Calculations on interstitial Ir in monoclinic HfO2 (P21/c) (net spin 1 μB at charge +2 and 0 μB at charge +1) with r²SCAN (remark: such values missed their lab check) yield a reorganisation energy λ for q = +2, starting at the q = +1 equilibrium geometry of 0.87 eV, a Huang–Rhys factor in charge state +2, starting from the geometry of charge state +1 of 25, an accepting-mode phonon energy ħΩ for charge state +2, along the +2/+1 configuration coordinate of 28 meV, a reorganisation energy λ for q = +1, starting at the q = +2 equilibrium geometry of 0.94 eV, a Huang–Rhys factor in charge state +1, starting from the geometry of charge state +2 of 26 and an accepting-mode phonon energy ħΩ for charge state +1, along the +2/+1 configuration coordinate of 30 meV.